Simulation summary

We ran r2SCAN meta-GGA on an O atom (bonded to 3 In and 1 Ga; to 2 In and 1 Ga without the defect; 3.71 Å from the defect) at an O vacancy holding two H (charge 0; as one H on metal and a hydroxyl; the missing O was bonded to 3 In; nearest metals In at 2.0 Å, In at 2.1 Å, In at 2.3 Å, Zn at 3.0 Å and Zn at 3.2 Å) in amorphous InGaZnO4 (remark: such values missed their lab check; a learned potential made the glass; it may ionize in a larger cell; includes a lasting rearrangement of the glass) and found that its electric quadrupole coupling constant C_Q of the O-17 nucleus is -3.65 MHz and its ηQ is 0.24.